ZnAlNO (space group Pca21, orthorhombic) by LDA → average volume per atom 11 Å^3/atom